DFT results

Compound & System & Theory & Remark & Result \\
\hline
Ti(CH$_3$)Cl$_3$/AlH$_3$(N(CH$_3$)$_3$) thermal ALD process for Al$_3$Ti on Al-terminated Al$_3$Ti(110) & doses: 10 Pa for 2 s then 100 Pa for 10 s, with 5 s purges & a mean-field microkinetic model on optB88-vdW//rev-vdW-DF2 (worse than guessing on published processes) & this model missed its lab check; the model has no sink for the precursor's carbon, so any that stays limits growth; some by-products' volatility is assumed; saturation is unsure, as dense layers rebuild the surface; the cycles deposit an excess of the co-reactant's metal, off the film's composition, with solid Al4C3 favoured; the co-reactant alone keeps depositing its own metal & net per-cycle Al growth at 200 °C 1.3e+07 atoms/nm²; net per-cycle Ti growth at 200 °C 4.1 atoms/nm² \\
thermal ALD of RuAl on Al-terminated RuAl(100) from Ru(tmm)(CO)3, then Al(CH3)2Cl, then H2 & doses: 10 Pa for 2 s then 100 Pa for 10 s then 100 Pa for 10 s, with 5 s purges, tmm: trimethylenemethane & a mean-field microkinetic model on optB88-vdW//rev-vdW-DF2 (worse than guessing on published processes) & this model missed its lab check; growth from the precursor alone may be false; the model has no sink for the precursor's carbon, so any that stays limits growth; no growth of RuAl, with solid C favoured; that may be false, as this functional puts deposition too far uphill; not yet steady & net per-cycle Al growth at 200 °C 0.019 atoms/nm²; net per-cycle Ru growth at 200 °C 0.00 atoms/nm²; net per-cycle Al growth at 300 °C 0.038 atoms/nm²; net per-cycle Ru growth at 300 °C 0.017 atoms/nm² \\
thermal ALD, film: RhAl, starting surface: RhAl(110), mixed Al/Rh termination, pulse sequence: Rh(CH₂CHCH₂)(CO)₂, AlCl₃, H₂ & doses: 10 Pa for 2 s then 100 Pa for 10 s then 100 Pa for 10 s, with 5 s purges & a mean-field microkinetic model on rev-vdW-DF2 (worse than guessing on published processes) & this model missed its lab check; the model has no sink for the precursor's carbon, so any that stays limits growth; self-limited growth, off the film's composition & net per-cycle Al growth at 200 °C 0.72 atoms/nm²; net per-cycle Rh growth at 200 °C 4.1 atoms/nm²; net per-cycle Al growth at 300 °C 1.5 atoms/nm²; net per-cycle Rh growth at 300 °C 6.5 atoms/nm²; net per-cycle Al growth at 400 °C 1.9 atoms/nm²; net per-cycle Rh growth at 400 °C 5.0 atoms/nm² \\
thermal ALD of TiAl on Al-terminated γ-TiAl(110) from Ti(N(CH3)2)2Cl2, then Al(CH3)3 & doses: 10 Pa for 2 s then 100 Pa for 10 s, with 5 s purges & a mean-field microkinetic model on rev-vdW-DF2 (worse than guessing on published processes) & this model missed its lab check; growth from the precursor alone may be false; the model has no sink for the precursor's carbon, so any that stays limits growth; saturation is unsure, as dense layers rebuild the surface; no growth of TiAl, with solid TiC favoured; that may be false, as this functional puts deposition too far uphill & net per-cycle Al growth at 100 °C 0.00 atoms/nm²; net per-cycle Ti growth at 100 °C 0.00 atoms/nm²; net per-cycle Al growth at 200 °C 0.00 atoms/nm²; net per-cycle Ti growth at 200 °C 0.00 atoms/nm² \\
two-step thermal ALD of CoAl by exposure of Al/Co-terminated CoAl(110) to the [Co(acac)2] precursor and then the Al(CH$_3$)$_3$ co-reactant & doses: 10 Pa for 2 s then 100 Pa for 10 s, with 5 s purges, acac: acetylacetonate & a mean-field microkinetic model on optB88-vdW//rev-vdW-DF2 (worse than guessing on published processes) & this model missed its lab check; the model has no sink for the precursor's carbon, so any that stays limits growth; no growth of CoAl, with solid C favoured; that may be false, as this functional puts deposition too far uphill & net per-cycle Al growth at 100 °C 0.00 atoms/nm²; net per-cycle Co growth at 100 °C 0.00 atoms/nm²; net per-cycle Al growth at 200 °C 0.00 atoms/nm²; net per-cycle Co growth at 200 °C 0.00 atoms/nm²; net per-cycle Al growth at 300 °C 0.00 atoms/nm²; net per-cycle Co growth at 300 °C 0.00 atoms/nm² \\
thermal ALD of Al3Ta on Al-terminated Al3Ta(110) from Ta(CH3O)5, then AlCl3, then H2 & doses: 10 Pa for 2 s then 100 Pa for 10 s then 100 Pa for 10 s, with 5 s purges & a mean-field microkinetic model on optB88-vdW//rev-vdW-DF2 (worse than guessing on published processes) & this model missed its lab check; the model has no sink for the precursor's carbon, so any that stays limits growth; saturation is unsure, as dense layers rebuild the surface; no growth of Al3Ta, with solid TaC favoured; that may be false, as this functional puts deposition too far uphill & net per-cycle Al growth at 300 °C 0.00 atoms/nm²; net per-cycle Ta growth at 300 °C 0.00 atoms/nm² \\
thermal atomic layer deposition of NiAl on the Al/Ni-terminated NiAl(110) surface using nickel acetylacetonate (Ni(acac)2) followed by Al(CH$_3$)$_2$Cl and then H$_2$ & doses: 10 Pa for 2 s then 100 Pa for 10 s then 100 Pa for 10 s, with 5 s purges, acac: acetylacetonate & a mean-field microkinetic model on rev-vdW-DF2 (worse than guessing on published processes) & this model missed its lab check; the model has no sink for the precursor's carbon, so any that stays limits growth; saturation is unsure, as dense layers rebuild the surface; no growth of NiAl, with solid Al2O3 favoured; that may be false, as this functional puts deposition too far uphill; not yet steady & net per-cycle Al growth at 100 °C 0.00 atoms/nm²; net per-cycle Ni growth at 100 °C 0.017 atoms/nm²; net per-cycle Al growth at 200 °C 0.063 atoms/nm²; net per-cycle Ni growth at 200 °C 0.060 atoms/nm² \\
thermal ALD of CuAl2 on Al-terminated θ-CuAl2(001) from Cu(P(CH3)3)Cp, then Al(CH3)2Cl, then H2 & doses: 10 Pa for 2 s then 100 Pa for 10 s then 100 Pa for 10 s, with 5 s purges & a mean-field microkinetic model on RPBE//rev-vdW-DF2 (worse than guessing on published processes) & this model missed its lab check; the precursor already loosens a ligand as it lands; the model has no sink for the precursor's carbon, so any that stays limits growth; saturation is unsure, as dense layers rebuild the surface; no growth of CuAl2; that may be false, as this functional puts deposition too far uphill & net per-cycle Al growth at 100 °C 0.00 atoms/nm²; net per-cycle Cu growth at 100 °C 0.00 atoms/nm² \\
thermal ALD process for Al$_3$Sc with ScI$_3$ as the first precursor and Al(CH$_3$)$_3$ as the second reactant on Al- and Sc-co-terminated Al$_3$Sc(111) & doses: 10 Pa for 2 s then 100 Pa for 10 s, with 5 s purges & a mean-field microkinetic model on rev-vdW-DF2 (worse than guessing on published processes) & this model missed its lab check; saturation is unsure, as dense layers rebuild the surface; no growth of Al3Sc, with solid C favoured; that may be false, as this functional puts deposition too far uphill; not yet steady; growth may be false, as a reactant would probably just condense & net per-cycle Al growth at 100 °C 0.00 atoms/nm²; net per-cycle Sc growth at 100 °C 0.00 atoms/nm²; net per-cycle Al growth at 200 °C 0.00 atoms/nm²; net per-cycle Sc growth at 200 °C 0.00 atoms/nm²; net per-cycle Al growth at 300 °C 0.00 atoms/nm²; net per-cycle Sc growth at 300 °C 0.00 atoms/nm² \\
thermal ALD of IrAl on Al/Ir-terminated IrAl(110) from Ir(C2H4)2Cp, then AlI3, then H2 & doses: 10 Pa for 2 s then 100 Pa for 10 s then 100 Pa for 10 s, with 5 s purges & a mean-field microkinetic model on rev-vdW-DF2 (worse than guessing on published processes) & this model missed its lab check; the model has no sink for the precursor's carbon, so any that stays limits growth; by-products leave only because the model's crowding weakens their binding; self-limited growth & net per-cycle Al growth at 200 °C 1.9 atoms/nm²; net per-cycle Ir growth at 200 °C 1.9 atoms/nm²; net per-cycle Al growth at 300 °C 2.0 atoms/nm²; net per-cycle Ir growth at 300 °C 2.0 atoms/nm² \\